Simulation summary

Crystal, Space group, System, experimental value, Method, Total (electronic + ionic) dielectric constant
ordered Mg0.4Cd0.6S0.2Se0.8, "R3m, rhombohedral", (0001) plane strained biaxially by +1.5%, -, r²SCAN, 8.6
strontium hafnium nitride SrHfN2, "P4/nmm, tetragonal", -, -, GGA-PBEsol, 27.2
wurtzite BeO, -, (10-10) plane strained biaxially by -1%, "unstrained BeO (wurtzite, P63mc): static permittivity = 6.5 (293 K, at 1 MHz)", r²SCAN, 6.8
strontium palladium fluoride SrPdF6, "R-3, rhombohedral", -, -, GGA-PBEsol, 5.5
ZrTi3N4O2, Amm2, -, -, r2SCAN+D3(BJ)-ATM, 24.9
A-type La2O3, -, uniaxial strain ε = -1.5% along [11-20], "unstrained La2O3 (hexagonal, P-3m1): static permittivity = 30", r²SCAN, 25.7
lithium gallium sulfide LiGaS2, "I-42d, tetragonal", in the LiInS2 lattice, -, r²SCAN, 8.5
ordered Y2NBr1.5Cl1.5, "Cm, monoclinic", -, -, r²SCAN, 8.0